formula & case & functional & remark & solute binding energy at the most stable site relative to a substitutional site in bulk RuAl, negative if bound [eV] \\
\hline
Al replacing Ru at the Σ9 (221) symmetric tilt boundary about [1$\bar{1}$0] in CsCl-type RuAl & one antisite per 0.80 nm² of boundary area & DFT-r2SCAN & not checked against measurements & -0.83 \\